Simulation summary

Crystal	Symmetry	Case	Theory	Isotropic surface stress f (tensile positive) [N/m]
(010)-oriented orthorhombic PtCaGe₂ surface	Cmcm, No. 63	CaGe₂ termination above 2 Pt	r2SCAN meta-GGA	1.7